Simulation summary

* Mg4In3Sn (P4/mmm), at the lattice parameters of Mg4In3Ga: HSE06 computed band gap 0.00 eV
* TiVPtTe6 (Cm): rev-vdW-DF2 net moment 0.19 μB per atom